Task: estimate the HSE06, as a correction to r²SCAN+rVV10 result for a (011)-oriented Bi2CrO4(SeO4)2 surface [C2/c, #15] (remark: the crystal distorts in a learned potential).
Answer: ionisation energy by HSE06 8.23 eV and electron affinity by HSE06 at the most stable face 4.53 eV

Task: estimate the HSE06, as a correction to r²SCAN+rVV10 result for a (100)-oriented Bi2V4O13 surface [Cmc21, #36].
Answer: ionisation energy by HSE06 8.96 eV and electron affinity by HSE06 at the most stable face 6.60 eV

Q: What does HSE06, as a correction to r²SCAN give for the (0001) surface of Na2Th8(CN2)5N8 [R-3m]?
A: The ionisation energy by HSE06 is 2.29 eV and the electron affinity by HSE06 is -0.59 eV.

Q: What does HSE06, as a correction to r²SCAN+rVV10 give for a (010)-oriented Zn3Ga8O3N8HF surface [Pmn21, #31] (remark: the crystal distorts in a learned potential)?
A: The ionisation energy by HSE06 is 7.36 eV and the electron affinity by HSE06 at the most stable face is 4.95 eV.

Task: estimate the HSE06, as a correction to r²SCAN+rVV10 result for a (310)-oriented thiospinel FeRh2S4 surface (remark: a learned potential puts a cut that couldn't be used 0.10 J/m² lower).
Answer: ionisation energy by HSE06 6.84 eV and electron affinity by HSE06 at the most stable face 5.40 eV

Q: What does HSE06, as a correction to r²SCAN+rVV10 give for the (010) surface of Cd(OH)F [Pnma]?
A: The ionisation energy by HSE06 is 7.68 eV and the electron affinity by HSE06 at the most stable face is 3.92 eV.

Q: What does HSE06, as a correction to r²SCAN+rVV10 give for the (110) surface of MgZnSi2P4 [I-4] (remark: from the mean of two faces 0.5 eV apart)?
A: The ionisation energy by HSE06 is 5.91 eV and the electron affinity by HSE06 at the most stable face is 3.92 eV.

Task: estimate the HSE06, as a correction to r²SCAN+rVV10 result for a (100)-oriented KMo2O4F5 surface [Pmn21, #31].
Answer: ionisation energy by HSE06 10.13 eV and electron affinity by HSE06 at the most stable face 5.65 eV

Q: What does HSE06, as a correction to r²SCAN+rVV10 give for a (100)-oriented Ba3Sr(O2)4 surface [Cmmm, #65] (remark: from the mean of two faces 0.3 eV apart; the crystal distorts in a learned potential)?
A: The ionisation energy by HSE06 is 5.55 eV and the electron affinity by HSE06 is 1.61 eV.

Q: What does HSE06, as a correction to r²SCAN+rVV10 give for a (0001)-oriented CsCaGeTe3 surface [P-31m, #162]?
A: The ionisation energy by HSE06 is 2.76 eV and the electron affinity by HSE06 at the most stable face is 0.45 eV.

Q: What does HSE06, as a correction to r²SCAN+rVV10 give for a (100)-oriented PbHf3Si4O16 surface [P-4m2, #115]?
A: The ionisation energy by HSE06 is 9.06 eV and the electron affinity by HSE06 at the most stable face is 5.53 eV.

Q: What does HSE06, as a correction to r²SCAN+rVV10 give for the (001) surface of Cd7(SH)S6Cl [P21/m]?
A: The ionisation energy by HSE06 is 6.51 eV and the electron affinity by HSE06 at the most stable face is 4.09 eV.

Task: estimate the HSE06, as a correction to r²SCAN result for a (010)-oriented orthorhombic BeSiN2 surface [Pna21, #33].
Answer: ionisation energy by HSE06 7.58 eV and electron affinity by HSE06 1.08 eV

Task: estimate the HSE06, as a correction to r²SCAN+rVV10 result for a (11-1)-oriented LaBiO4 surface [P2/c, #13] (remark: about 0.3 eV less on a face of like energy).
Answer: ionisation energy by HSE06 7.83 eV and electron affinity by HSE06 at the most stable face 5.25 eV

Q: What does HSE06, as a correction to r²SCAN give for a (01-12)-oriented SrHf(BO3)2 surface [R-3, #148] (against: GaN)?
A: The ionisation energy by HSE06 is 8.51 eV and the electron affinity by HSE06 is 1.47 eV.

Q: What does HSE06, as a correction to r²SCAN+rVV10 give for a (100)-oriented HgCd(OH)2F2 surface [P21, #4] (remark: about 1.2 eV less on a face of like energy)?
A: The ionisation energy by HSE06 is 7.72 eV and the electron affinity by HSE06 at the most stable face is 5.03 eV.

Q: What does HSE06, as a correction to r²SCAN+rVV10 give for a (0001)-oriented CF surface [P63mc, #186]?
A: The ionisation energy by HSE06 is 8.82 eV and the electron affinity by HSE06 at the most stable face is 4.14 eV.

Task: estimate the HSE06, as a correction to r²SCAN+rVV10 result for a (001)-oriented SiAsS surface [Pnna, #52] (against: water).
Answer: ionisation energy by HSE06 6.20 eV and electron affinity by HSE06 3.38 eV

Task: estimate the HSE06, as a correction to r²SCAN+rVV10 result for a (001)-oriented NbReO6 surface [P-421m, #113].
Answer: ionisation energy by HSE06 9.14 eV and electron affinity by HSE06 at the most stable face 5.79 eV

Q: What does HSE06, as a correction to r²SCAN+rVV10 give for a (0001)-oriented MgNiO3 surface [R-3, #148]?
A: The ionisation energy by HSE06 is 9.38 eV and the electron affinity by HSE06 at the most stable face is 6.27 eV.

Task: estimate the HSE06, as a correction to r²SCAN+rVV10 result for a (010)-oriented Cs2Cu2TiSnO6 surface [P2/c, #13].
Answer: ionisation energy by HSE06 2.91 eV and electron affinity by HSE06 at the most stable face 0.36 eV

Task: estimate the HSE06, as a correction to r²SCAN+rVV10 result for a (110)-oriented surface of SbO(AsO4) [P21/c, #14].
Answer: ionisation energy by HSE06 8.95 eV

Task: estimate the HSE06, with the vacuum from r²SCAN+rVV10 result for a (01-12)-oriented Rh2(SO4)3 surface [R-3, #148].
Answer: ionisation energy by HSE06 9.16 eV and electron affinity by HSE06 at the most stable face 5.50 eV

Q: What does HSE06, as a correction to r²SCAN give for a (11-1)-oriented BiScO4 surface [P2/c, #13] (remark: a learned potential puts a cut that couldn't be used 0.09 J/m² lower)?
A: The ionisation energy by HSE06 is 8.48 eV and the electron affinity by HSE06 is 5.83 eV.